Simulation summary

| Compound | Symmetry | System | Theory | Remark | Result |
|---|---|---|---|---|---|
| a-SiO2 with an OH site density of 4.1 sites/nm² | - | reaction [CHO2]* + Hf(NMe2)4 → NMe2* + [CHO2]Hf(NMe2)3 (Hf(NMe2)4 = tetrakis(dimethylamido)hafnium) at a full inhibitor layer of HCOOH (bound by HCOOH + OH* → CHO2* + H2O; 4.1 per nm²), lateral cell area: 1.45 nm² | r²SCAN+rVV10 | an unconfirmed saddle; one patch of a glass that a learned potential made; the slab has a lower form | transition-state Bader charge of the reacting Si atom 3.33 e; transition-state Bader charge of the reacting O atom -1.43 e; transition-state Bader charge of the reacting Hf atom 2.53 e; transition-state Bader charge of the reacting N atom -1.21 e |
| amorphous In-Ga-Zn oxide (In:Ga:Zn = 1:3:6) | - | O atom (bonded to 1 Ga and 3 Zn; 2.96 Å from the defect) at an O vacancy holding one H (charge -1; as H on metal; the missing O was bonded to 1 In, 1 Ga and 1 Zn; nearest metals Ga at 2.1 Å, Zn at 2.3 Å, Zn at 3.1 Å, In at 3.4 Å and Zn at 3.5 Å) | r2SCAN | not checked against measurements; a learned potential made the glass; it may ionize in a larger cell; metals trap two of the electrons, and in HSE06 such forms are almost never as stable as charge +1; without the cell's charged background, about 0.2 eV higher per unit of positive charge; with the core hole its sign may differ | initial-state O 1s core-level binding energy shift relative to the O average in the defect-free film 0.28 eV; initial-state O 1s core-level binding energy shift relative to the same atom in the defect-free structure -0.08 eV |
| H-covered Si(001)-2×1, with one P atom just under the site | - | reaction SiCl2(g) + H* → SiHCl2* (insertion in a surface bond) at a surface Si atom, 2.36 nm² cell | r²SCAN+rVV10 | other bonds change too | zero-point vibrational contribution to the energy of reaction, with the separated reactants as the zero of energy and the product as the final state 0.07 eV |
| interstitial H in a stack of orthorhombic Hf0.5Zr0.5O2 between W(001) electrodes with 6.0 more O per nm² | - | 0.9 Å from the electrode's outer plane at interface 2, 7.5×10¹³ per cm² | PBEsol | one site in one model; only its sign was checked against measurements | shift of the metal/oxide barrier for electrons (positive toward higher effective work function) 0.08 eV |
| diamond-cubic Ge | Fd-3m | Bi on Ge's site, at the measured lattice, charge +1 | r2SCAN | - | average Bader charge of 4 Ge atoms 2.7 Å from the defect center -0.01 e; average Bader charge of 11 Ge atoms 4.1 Å from the defect center 0.01 e |
| reaction Ru(PhEt)(chd)* → Ru(chd)* + PhEt* on Ru(0001) precovered with 7.5 NH per nm² | - | 1.59 nm² cell, PhEt: ethylbenzene, chd: 1,3-cyclohexadiene | harmonic transition-state theory on rev-vdW-DF2 | this method missed its lab check on clean surfaces' barriers; DFT didn't follow the whole path; may be too fast, as any rise to the separated fragments isn't counted | decadic logarithm of the forward rate coefficient in s⁻¹ at 200 °C -3.4; decadic logarithm of the forward rate coefficient in s⁻¹ at 300 °C -0.6; decadic logarithm of the forward rate coefficient in s⁻¹ at 400 °C 1.3; log10 γ (reaction probability per gas-phase collision with the surface, no blocking by the layer, 300 °C) -10.6 |
| SbBr3 on clean Cu(111) | - | associative (non-dissociative) adsorption at 1.14 nm⁻² | r²SCAN+rVV10 | at best metastable, as a reacted form is lower in r2SCAN+rVV10 | closest bonding distance of adsorbate Br to surface Cu 2.54 angstrom; largest adsorption-induced change in Br-Sb bond length 0.128 angstrom |
| intermediate in the aqueous oxidation of the Ge-H bond of Ge(SiH3)F2-H (a cluster model of SiGe) by H2O2 | - | 3 further explicit waters, etchant at 1 mol/L, multistep oxidation; at this point: adduct | ωB97M-V/SMD//B3LYP-D4 | - | Wiberg bond order (WBO) of the germanium–hydrogen bond to the leaving group 0.91; central Ge atomic charge (IAO) 1.06 e; net atomic charge of the leaving H from IAO population analysis -0.10 e; Ge-O Wiberg bond order (new bond) 0.60 |
| non-crystalline InGaZnO4 | - | O atom (bonded to 1 In, 1 Ga and 1 Zn; 2.80 Å from the defect) at an O vacancy holding one H (charge -1; as H on metal; the missing O was bonded to 1 In, 1 Ga and 1 Zn; nearest metals Ga at 1.4 Å, In at 1.7 Å, Zn at 2.2 Å, Zn at 3.3 Å and In at 3.5 Å) | r2SCAN | such values missed their lab check; a learned potential made the glass; metals trap two of the electrons, and in HSE06 such forms are almost never as stable as charge +1 | ¹⁷O C_Q 4.83 MHz; EFG asymmetry parameter η 0.72 |
| gas-phase reaction Ti(C5Me5)(NMe2)3 → Ti(C5Me5)H(NMe2)2 + MeN=CH2 | - | - | transition-state theory on ωB97M-V//PBE0-D3(BJ) | not checked against measurements | log10(k∞/s⁻¹) at 200 °C -10.0; log10(k∞/s⁻¹) at 300 °C -6.0; log10(k∞/s⁻¹) at 400 °C -3.2 |
| the gas-phase dissociation HfCl(NH2) → HfCl + NH2 | - | - | B2GP-PLYP-D3(BJ)//ωB97X-D3(BJ) | not checked against measurements; the spin-orbit correction may lower a closed shell slightly too much; spin-contaminated | bond dissociation energy (BDE) at 0 K 4.60 eV |
| a free-standing (001) film of 8 cation layers cut from polar orthorhombic (Pca21) HfO2 | - | polar axis c, with 1 × (OH⁻ added on the positive face and H⁺ added on the negative face) per 26 Å² cell | r²SCAN+rVV10 | not checked against measurements | average bond length of 2-fold coordinated O at the negative polar surface 2.00 angstrom; average Bader charge of O bonded to 2 cations at the negative polar face -1.25 e; average bond length of 3-fold coordinated O at the negative polar surface 2.16 angstrom; average Bader charge of O bonded to 3 cations at the negative polar face -1.35 e; average M–OH distance for OH bridging 2 metal centers on the P− side 2.16 angstrom; mean atoms-in-molecules (AIM) charge of OH shared by 2 cations on the negatively poled face -0.67 e |